First-principles data

compound  symmetry  method  result
Nb$_{3}$MoSeS$_{7}$  R3m  r²SCAN+rVV10  electron occupation of the 4d subshell per niobium atom 4.0; electron occupation of the 4d subshell per molybdenum atom 5.1; E$_{F}$-referenced center of mass of the occupied Mo 4d partial DOS -3.11 eV; electron occupation of the 4p subshell per selenium atom 4.2; E$_{F}$-referenced center of mass of the occupied Se 4p partial DOS -3.45 eV; electron occupation of the 3p subshell per sulfur atom 4.4
RbTlAgCl$_{3}$  P2$_{1}$/m  r²SCAN+rVV10  electron occupation of the 4p subshell per rubidium atom 6.0; barycentre of the filled part of the Rb 4p band referenced to the valence band edge E$_{v}$ -9.22 eV; electron occupation of the 6s subshell per thallium atom 1.9; barycentre of the filled part of the Tl 6s band referenced to the valence band edge E$_{v}$ -3.14 eV; electron occupation of the 6p subshell per thallium atom 0.8; electron occupation of the 4d subshell per silver atom 9.9
Y$_{2}$Cu$_{4}$GaGe$_{3}$  P-4m2  r2SCAN meta-GGA  electron occupation of the 4d subshell per yttrium atom 2.2; E$_{F}$-referenced center of mass of the occupied Y 4d partial DOS -2.69 eV; electron occupation of the 3d subshell per copper atom 9.7; E$_{F}$-referenced center of mass of the occupied Cu 3d partial DOS -3.68 eV; electron occupation of the 4s subshell per gallium atom 1.2; E$_{F}$-referenced center of mass of the occupied Ga 4s partial DOS -6.84 eV
C$_{15}$H$_{13}$ClN$_{2}$O$_{3}$  P-1  r²SCAN+rVV10  electron occupation of the 2p subshell per carbon atom 2.7; barycentre of the filled part of the C 2p band referenced to the valence band edge E$_{v}$ -4.94 eV; electron occupation of the 1s subshell per hydrogen atom 0.6; barycentre of the filled part of the H 1s band referenced to the valence band edge E$_{v}$ -6.03 eV; electron occupation of the 2p subshell per oxygen atom 4.8; barycentre of the filled part of the O 2p band referenced to the valence band edge E$_{v}$ -3.81 eV
Y$_{6}$InSi$_{2}$  Immm  r2SCAN meta-GGA  electron occupation of the 4d subshell per yttrium atom 2.0; E$_{F}$-referenced center of mass of the occupied Y 4d partial DOS -1.54 eV; electron occupation of the 5s subshell per indium atom 1.2; E$_{F}$-referenced center of mass of the occupied In 5s partial DOS -5.72 eV; electron occupation of the 5p subshell per indium atom 2.6; E$_{F}$-referenced center of mass of the occupied In 5p partial DOS -1.71 eV
KNiVO4·H2O  Pmn21  r²SCAN+U  electron occupation of the 3p subshell per potassium atom 6.0; barycentre of the filled part of the K 3p band referenced to the valence band edge E$_{v}$ -11.74 eV; electron occupation of the 3d subshell per nickel atom 8.2; barycentre of the filled part of the Ni 3d band referenced to the valence band edge E$_{v}$ -2.47 eV; electron occupation of the 3d subshell per vanadium atom 3.0; barycentre of the filled part of the V 3d band referenced to the valence band edge E$_{v}$ -3.18 eV
Sn$_{2}$H$_{3}$CPO$_{3}$Cl$_{2}$  P-1  r²SCAN+rVV10  electron occupation of the 5s subshell per tin atom 1.8; barycentre of the filled part of the Sn 5s band referenced to the valence band edge E$_{v}$ -3.66 eV; electron occupation of the 5p subshell per tin atom 1.1; barycentre of the filled part of the Sn 5p band referenced to the valence band edge E$_{v}$ -2.84 eV; electron occupation of the 1s subshell per hydrogen atom 0.6; barycentre of the filled part of the H 1s band referenced to the valence band edge E$_{v}$ -4.81 eV
Au$_{6}$SnSb$_{2}$  Fdd2  r2SCAN meta-GGA  electron occupation of the 5d subshell per gold atom 9.7; E$_{F}$-referenced center of mass of the occupied Au 5d partial DOS -4.63 eV; electron occupation of the 5s subshell per tin atom 1.6; E$_{F}$-referenced center of mass of the occupied Sn 5s partial DOS -7.55 eV; electron occupation of the 5p subshell per tin atom 2.7; E$_{F}$-referenced center of mass of the occupied Sn 5p partial DOS -3.89 eV
Sr$_{3}$Co$_{2}$Sn$_{7}$  Cmmm  r2SCAN meta-GGA  electron occupation of the 3d subshell per cobalt atom 8.0; E$_{F}$-referenced center of mass of the occupied Co 3d partial DOS -1.71 eV; electron occupation of the 5s subshell per tin atom 1.6; E$_{F}$-referenced center of mass of the occupied Sn 5s partial DOS -7.28 eV; electron occupation of the 5p subshell per tin atom 3.0; E$_{F}$-referenced center of mass of the occupied Sn 5p partial DOS -2.53 eV
Rb2CoRh2S4  Fmmm  r2SCAN meta-GGA  electron occupation of the 4p subshell per rubidium atom 6.0; barycentre of the filled part of the Rb 4p band referenced to the valence band edge E$_{v}$ -11.52 eV; electron occupation of the 3d subshell per cobalt atom 7.6; barycentre of the filled part of the Co 3d band referenced to the valence band edge E$_{v}$ -2.23 eV; electron occupation of the 4d subshell per rhodium atom 8.0; barycentre of the filled part of the Rh 4d band referenced to the valence band edge E$_{v}$ -2.36 eV
TlYP2Se6  P21  r²SCAN+rVV10  electron occupation of the 6s subshell per thallium atom 2.0; barycentre of the filled part of the Tl 6s band referenced to the valence band edge E$_{v}$ -4.06 eV; electron occupation of the 6p subshell per thallium atom 1.0; electron occupation of the 4d subshell per yttrium atom 1.7; electron occupation of the 3p subshell per phosphorus atom 3.0; electron occupation of the 4p subshell per selenium atom 4.4
Y$_{2}$MgRh$_{4}$Sn$_{3}$  P-4m2  r2SCAN meta-GGA  electron occupation of the 4d subshell per yttrium atom 1.9; E$_{F}$-referenced center of mass of the occupied Y 4d partial DOS -2.37 eV; electron occupation of the 4d subshell per rhodium atom 8.5; E$_{F}$-referenced center of mass of the occupied Rh 4d partial DOS -2.40 eV; electron occupation of the 5s subshell per tin atom 1.4; E$_{F}$-referenced center of mass of the occupied Sn 5s partial DOS -8.15 eV
TmRhSn  P-62m  r2SCAN meta-GGA  electron occupation of the 5d subshell per thulium atom 2.1; E$_{F}$-referenced center of mass of the occupied Tm 5d partial DOS -2.48 eV; electron occupation of the 4d subshell per rhodium atom 8.4; E$_{F}$-referenced center of mass of the occupied Rh 4d partial DOS -2.33 eV; electron occupation of the 5s subshell per tin atom 1.3; E$_{F}$-referenced center of mass of the occupied Sn 5s partial DOS -7.88 eV
La$_{3}$AuZn$_{3}$  Imm2  r2SCAN meta-GGA  electron occupation of the 5d subshell per lanthanum atom 2.6; E$_{F}$-referenced center of mass of the occupied La 5d partial DOS -1.66 eV; electron occupation of the 4f subshell per lanthanum atom 0.2; E$_{F}$-referenced center of mass of the occupied La 4f partial DOS -1.28 eV; electron occupation of the 5d subshell per gold atom 9.6; E$_{F}$-referenced center of mass of the occupied Au 5d partial DOS -5.05 eV
Zr$_{3}$Ir$_{2}$AuAl$_{3}$  P-62m  r2SCAN meta-GGA  electron occupation of the 3p subshell per aluminum atom 2.4; E$_{F}$-referenced center of mass of the occupied Al 3p partial DOS -3.32 eV
La$_{2}$Mg$_{4}$RhPt  Amm2  r2SCAN meta-GGA  electron occupation of the 5d subshell per lanthanum atom 2.6; E$_{F}$-referenced center of mass of the occupied La 5d partial DOS -1.96 eV; electron occupation of the 4f subshell per lanthanum atom 0.2; E$_{F}$-referenced center of mass of the occupied La 4f partial DOS -1.57 eV; electron occupation of the 4d subshell per rhodium atom 8.7; E$_{F}$-referenced center of mass of the occupied Rh 4d partial DOS -2.20 eV